GaN(10-10) clean surface, reaction Ga(CH3)3(g) → Ga(CH3)2* + CH3* (dissociative adsorption; Ga(CH3)2 goes to the N atom and CH3 to the Al atom) at two bonded surface atoms (bare Al and bare N), 1.32 nm² surface cell by r2SCAN+rVV10 (remark: this method missed its lab check on barriers; no saddle was found) -> Ea from the start of the path 0.00 eV
parallel bilayer of MoS2 with its upper layer shifted 5/12 of the cell's long diagonal from AbA AbA stacking, at -1% biaxial strain, sites lettered from the bottom, anions in capitals, AbA BcB is at 1/3 by r2SCAN+rVV10 (remark: not checked against measurements) -> energy measured from that of the AbA BcB registry 7.93 meV per unit cell, van der Waals gap (distance between facing atomic planes) 3.184 angstrom, electrostatic potential jump from the vacuum below to the vacuum above -32.9 mV
OH-terminated amorphous Al2O3 (7.2 OH nm⁻²), reaction Mo(C6H6)2 → Mo(C6H6)* + C6H6 at a full inhibitor layer of aniline (bound by aniline + OH* → C6H6N* + H2O; 4.5 per nm²), 1.11 nm² supercell by rev-vdW-DF2//r2SCAN+rVV10 (remark: not checked against measurements; a structure isn't fully relaxed; a surface atom is drawn up, over an unknown barrier; from a constrained structure, not a true saddle; one patch of a glass that a learned potential made; the slab has a lower form) -> transition-state energy relative to the separated reactants 9.03 eV, activation energy from the adsorbed state 9.53 eV, transition-state energy difference between the inhibited and uninhibited surfaces (inhibited − uninhibited, each at its best site) 7.97 eV
H interstitial in an amorphous In-Ga mixed oxide (In:Ga = 1:1 by moles of metal), q = -1, d(H–Ga) = 1.67 Å, d(H–In) = 1.84 Å, d_min(H···O) = 2.38 Å by r²SCAN (remark: a learned potential made the glass; this method's wavenumbers just missed their lab check) -> harmonic ν_max of H 1828 cm^-1, Bader charge on H -0.47 e
slab model of the orthorhombic Pca21 HfO2 (011) surface (free-standing, 8 cation layers), polarization along c, per 37 Å² cell: 4 H2O on each side, 1 H⁺ removed from the positive side and added to the negative side by r2SCAN+rVV10 (remark: not checked against measurements; some molecules are loosely bound and turn easily; sensitive to the arrangement of H) -> vacuum level offset ΔE_vac (positive polar face minus negative polar face) 1.57 eV
perovskite-structured BiScO3, equilibrium R3c lattice, pseudocubic axes a, b, c from shortest to longest by LDA (remark: this method missed its lab check) -> cell parameter a 4.028 angstrom, b 4.028 angstrom, length of lattice vector c 4.028 angstrom, V per formula unit 65.36 Å3
nitrogen substituting for oxygen together with added hydrogen near the amorphous HfO2/amorphous InGaZn4O7 interface, 0.5 Å deep in a-InGaZn4O7, measured from interface 1 by HSE06 (remark: one site in one model; not checked against measurements) -> Eb (positive if bound) vs. interstitial H 5.8 Å into amorphous InGaZn4O7, EF at the conduction band minimum of amorphous InGaZn4O7 1.02 eV
unimolecular decomposition of SiF2Br2(g) to SiF2Br(g) and Br(g) by ωB97M-V//ωB97X-D3(BJ) (remark: not checked against measurements) -> dissociation energy at 0 K 4.08 eV
single interstitial Al atom in a-TeO2, q = +1, midgap Fermi level, mean over the most stable site in each supercell by r²SCAN (remark: not checked against measurements; a learned potential made the glass) -> solution energy referenced to bulk Al -4.92 eV, insertion energy relative to an isolated Al atom -8.51 eV
fluorine-terminated rutile SnO2(110) at 9.3 F nm⁻², top Sn atom (originally bonded to 5 O and 1 F) carrying 3 hfac (the surface has 3 F fewer), 1.29 nm² surface cell by r2SCAN+rVV10 (remark: a state may be metastable; crowded by its periodic images; sensitive to the slab's thickness) -> q_Bader(Sn) 2.70 e, summed ligand Bader charge -1.97 e, outward movement of the Sn atom 3.13 angstrom, shortest surface bond of the Sn atom 2.05 angstrom, remaining surface coordination of the Sn atom, ligands excluded 2
gaseous TeHCl, name: chlorohydridotellurium by ωB97M-V//ωB97X-D3(BJ) -> adiabatic electron affinity 1.71 eV
CoSi [P213, #198], free-standing wire, 0.42 nm across and running along [111],, 10 atoms per unit cell, composition Co5Si5 by r²SCAN (remark: partly reconstructed from the ideal cut; a lower magnetic state may have been missed; magnetic here, unlike the bulk, perhaps spuriously) -> maximum magnetic moment per atomic site 1.87 Bohr magnetons, minimum local magnetic moment (negative if antiparallel to the largest) -1.21 Bohr magnetons, net magnetic moment per 10-atom cell (sum of atomic moments) 3.16 Bohr magnetons
missing lutetium atom on the L12 Al3Lu(100) surface terminated by a mixed aluminum–lutetium layer, bulk-truncated surface, most stable termination by PBEsol (remark: the same calculation in r2SCAN missed its lab check on pure metals' adatoms) -> hopping barrier 2.29 eV, sum of formation and migration energies for diffusion, stoichiometric composition at 300 °C 2.87 eV
one scandium atom on free-standing graphene with a double vacancy whose 4 edge atoms are replaced by oxygen, as adsorbed by r2SCAN+rVV10 (remark: the spin state depends on the k-mesh) -> Hirshfeld magnetic moment of Sc 0.00 Bohr magnetons, total magnetic moment 0 Bohr magnetons
ScSi [Cmcm, #63], randomly located scandium vacancy defects (V_Sc), Sc-site fraction 12%, overall site fraction 6.2/100 by r2SCAN on PBEsol geometries -> approximate percentage of the projected density of states at EF on Sc atoms 87 %, approximate percentage of the projected density of states at EF on Si atoms 13 %
amorphous InGaZnO4, O atom (bonded to 1 In, 1 Ga and 1 Zn at 1.82 to 2.17 Å), sample 3, generated by quenching, no defect introduced by r²SCAN (remark: such values missed their lab check; a learned potential made the glass) -> ¹⁷O quadrupolar coupling constant C_Q 4.54 MHz, electric-field-gradient (EFG) asymmetry η 0.68